DFT results

lithium actinium ruthenium oxide (LiAc2RuO6) (C2/m) / DFT (r2SCAN) / electron eff. mass (9° off the (100) normal): 1.3 m_e / electron effective mass m_e* at 9° from c: 2.2 m_e / electron effective mass along b: 2.3 m_e
potassium indium plutonium chloride (KInPuCl5) (P-1) / r2SCAN+rVV10 / electron effective mass along [001]: 26 m_e
BSeF (R3m) / r2SCAN+rVV10 / electron effective mass in the ab plane: 0.26 m_e / electron effective mass along [001]: 8.9 m_e
dipotassium selenate (K2SeO4) (Fddd) / DFT (r2SCAN) / a-axis electron effective mass: 0.56 m_e / electron effective mass along b: 0.57 m_e / electron effective mass along [001]: 0.63 m_e
C24H38Cu4I6N4O4 (P-1) / r2SCAN+rVV10 / electron effective mass m_e* at 5° from c: 23 m_e / electron m* at 4° relative to the a axis: 43 m_e
C9H10NO12Tb (P-1) / r2SCAN+rVV10 / electron effective mass along b: 2.8 m_e
sodium lithium zinc hydride (NaLiZn2H6) (C2/c) / DFT (r2SCAN) / electron effective mass m_e* at 4° from c: 0.23 m_e / electron effective mass along b: 0.60 m_e / electron eff. mass (4° off the (100) normal): 1.1 m_e
MnV(PO4)2(OH)2 (P-1) / r2SCAN+U / effective mass of electrons (18° from the normal to the a–c plane): 0.98 m_e / electron m* at 5° relative to the a axis: 1.7 m_e / electron effective mass along a direction 14° from [01−1]: 5.2 m_e
C6H4KN3O3S (P212121) / r2SCAN+rVV10 / a-axis electron effective mass: 1.3 m_e
rubidium silver zirconium sulfide (Rb2Ag2ZrS4) (C222) / r2SCAN+rVV10 / electron effective mass along b: 0.39 m_e / a-axis electron effective mass: 0.41 m_e / electron effective mass along [001]: 0.51 m_e
V2OF4 (C2/c) / r2SCAN+U / electron m* at 2° relative to the a axis: 9.6 m_e / electron mass 2° off the ab-plane normal: 32 m_e
Rb2TiSi3O9 (P63/m) / DFT (r2SCAN) / electron effective mass along [001]: 1.8 m_e